CdSnGeO₅ in C2/c by MACE-MPA-0 (machine-learned potential) => energy of formation -1.69 eV/atom
SrNi in P6₃/mmc by revTPSS (remark: doubtful: it includes the strain energy of another functional's geometry) => energy of formation 0.17 eV/atom
HfNb₂Ni₆Ga₃ in Immm by SevenNet-l3i5 (machine-learned potential) => energy of formation -0.43 eV/atom
CuHg2InTe4 in Cm by WC (remark: doubtful: it includes the strain energy of another functional's geometry) => energy of formation -0.17 eV/atom